1. Th$_3$HgCa$_2$N$_4$ (R$\bar{3}$m): r²SCAN density 8.89 g/cm^3, energy relative to the most stable decomposition products 78 meV per atom, atomization energy per atom 5.55 eV/atom, total DOS at the Fermi energy 0.44 per eV per atom
2. PbNbS2 (P63/mmc): r²SCAN density 6.87 g/cm^3, energy relative to the most stable decomposition products -21 meV per atom, atomization energy per atom 4.84 eV/atom, total DOS at the Fermi energy 0.30 per eV per atom
3. EuTl$_2$Sb$_2$ (P-3m1, #164): r²SCAN density 7.98 g/cm^3, energy relative to the most stable decomposition products 105 meV per atom, atomization energy per atom 2.69 eV/atom, total DOS at the Fermi energy 0.45 per eV per atom
4. NiGeTe (Pca2$_1$): r²SCAN density 7.71 g/cm^3, energy relative to the most stable decomposition products 82 meV per atom, atomization energy per atom 3.73 eV/atom, total DOS at the Fermi energy 0.17 per eV per atom